| compound | system | method | uniaxial stress as force per unit width (positive for tension) [N/m] |
|---|---|---|---|
| WMo3O12 | sheet, +2% uniaxial strain in its plane, at right angles to a shortest lattice vector, other dimensions held | r2SCAN | 4.067 |
| ZrSnSe₂Te₂ | 2D sheet, +1.2% uniaxial strain along the shortest lattice vector | PBEsol | 0.594 |